| formula | space group | case | method | ¹⁷O A<sub>iso</sub> [MHz] | ¹⁷O anisotropic hfi parameter (A∥ − a)/2 [MHz] | net spin within the atom's Voronoi cell [electrons] |
|---|---|---|---|---|---|---|
| monoclinic HfO2 | P21/c | C on O's site next to Ca on Hf's site, charge -1, spin 1/2, on the O site with 3 Hf at a mean 2.08 Å, about C1 symmetry, nucleus: O with 3 Hf at 2.04 to 2.14 Å, 2.72 Å from the atom with the most spin | DD-PBE0 on HSE06 geometries | -9.47 | -4.18 | 0.032 |